| Crystal | Symmetry | System | Functional | Remark | Equilibrium activation energy of diffusion by V vacancies, from its most stable site (V-rich) [eV] | Equilibrium activation energy of diffusion by V vacancies, from its most stable site (N-rich) [eV] |
|---|---|---|---|---|---|---|
| V2N | P-31m, #162 | dissolved Zn, rich limits from the elemental reference phases or the onset of spontaneous vacancy formation, neglecting secondary compound phases | DFT (r2SCAN) | this method missed its lab check; this route is in doubt | 5.22 | 3.58 |